PBE gives an Au$_2$InGa$_2$(0001) slab (P6$_3$/mmc) (19.7 Å film) a mean distance to the nearest neighbour of 2.677 Å, a distance between the film's outermost nuclei of 17.59 Å and a shortest distance between two atoms of 2.588 Å. PBE gives a MnCoPdNi(110) slab (Pmm2) (8.6 Å film) a mean distance to the nearest neighbour of 2.476 Å, a distance between the film's outermost nuclei of 6.746 Å and a shortest distance between two atoms of 2.408 Å. r²SCAN gives a pyrite-type magnesium fluoride(001) slab (4.9 Å film) a mean distance to the nearest neighbour of 1.913 Å, a distance between the film's outermost nuclei of 3.840 Å and a shortest distance between two atoms of 1.874 Å. PBEsol gives the (11-20) surface of 6R-CaGe2 (R-3m) (8.0 Å film) a mean distance to the nearest neighbour of 2.616 Å, a distance between the film's outermost nuclei of 6.633 Å and a shortest distance between two atoms of 2.425 Å. PBE predicts that an InAl$_2$N$_3$(11$\bar{2}$0) slab (P3m1) (6.5 Å film) has a mean distance to the nearest neighbour of 1.883 Å, a distance between the film's outermost nuclei of 5.444 Å and a shortest distance between two atoms of 1.791 Å. r²SCAN predicts that the (10$\bar{1}$0) surface of caesium dichloroiodide (CsICl$_2$) (R$\bar{3}$m) (5.4 Å film) has a mean distance to the nearest neighbour of 2.801 Å, a distance between the film's outermost nuclei of 3.885 Å and a shortest distance between two atoms of 2.543 Å. PBEsol predicts that the (010) orthorhombic WTa₂CN₂ surface (Amm2) (8.8 Å film) has a mean distance to the nearest neighbour of 2.142 Å, a distance between the film's outermost nuclei of 7.141 Å and a shortest distance between two atoms of 2.076 Å. PBE predicts that a WMo$_3$(110) slab (P4/mmm) (9.0 Å film) has a mean distance to the nearest neighbour of 2.667 Å, a distance between the film's outermost nuclei of 6.581 Å and a shortest distance between two atoms of 2.655 Å.